With r2SCAN, we obtain for MgCu2Zn2O5 in R3m, no. 160 an E_form of -1.39 eV per atom.
With r²SCAN+D3(BJ), we obtain for Ga5AlP4As2 in P3m1 (remark: doubtful: it includes the strain energy of another functional's geometry) an E_form of -0.33 eV per atom.
With r2SCAN, we obtain for Mo4Ir3Rh in I4/mmm, no. 139 an E_form of -0.29 eV per atom.
Calculations on In2BiSbS6 in Pmn2_1, no. 31 with r²SCAN+D3(BJ)-ATM yield an E_form of -0.65 eV per atom.
Calculations on SrC6 in R-3m, no. 166 with LDA yield an E_form of -0.13 eV per atom.
With r²SCAN+D3(BJ), we obtain for Ga2S5 in C2/m, no. 12 an E_form of -0.52 eV per atom.
With PET-OMAD-S (machine-learned potential), we obtain for Mg2Cd3S4Se in R3m, no. 160 an E_form of -0.92 eV per atom.
Calculations on CdPbSSe in P3m1, no. 156 with r2SCAN yield an E_form of -0.62 eV per atom.